{"formula": "BaNpVO₆", "sg": "P312, no. 149", "xc": "DFT-r2SCAN", "effective mass of electrons [m_0]": 5.40}
{"formula": "LaSb₃Te₆", "sg": "P2₁/m, no. 11", "xc": "r2SCAN+rVV10", "effective mass of electrons [m_0]": 0.44}
{"formula": "CsCu₂F₇", "sg": "C2/c, no. 15", "xc": "DFT-r2SCAN", "effective mass of electrons [m_0]": 27.00}
{"formula": "wurtzite MgSe", "sg": "P6₃mc, no. 186", "xc": "r2SCAN+rVV10", "effective mass of electrons [m_0]": 0.22}
{"formula": "GaAl₂P₃", "sg": "Cc, no. 9", "xc": "DFT-r2SCAN", "effective mass of electrons [m_0]": 0.36}
{"formula": "calcite-type FeBO₃", "xc": "r2SCAN+U", "effective mass of electrons [m_0]": 14.00}
{"formula": "Ga₂CrCl₈", "sg": "C2/m, no. 12", "xc": "r2SCAN+U+rVV10", "effective mass of electrons [m_0]": 36.00}
{"formula": "MnFe₃(PO₄)₄", "sg": "Pmn2₁, no. 31", "xc": "r2SCAN+U", "effective mass of electrons [m_0]": 14.00}